DFT results

1. amorphous InGaZnO4 cooled from the melt at 3 K/ps, O atom (bonded to 1 In and 2 Ga; 2.84 Å from the defect) at an O vacancy holding one H (charge -1; as H on metal; the missing O was bonded to 1 In, 1 Ga and 1 Zn; nearest metals In at 1.7 Å, Ga at 1.8 Å, Zn at 2.1 Å, Zn at 2.8 Å and Ga at 3.1 Å): r2SCAN meta-GGA (remark: such values missed their lab check; a learned potential made the glass; metals trap two of the electrons, and in HSE06 such forms are almost never as stable as charge +1) nuclear quadrupole coupling constant C_Q of ¹⁷O 3.87 MHz, EFG asymmetry parameter η 0.27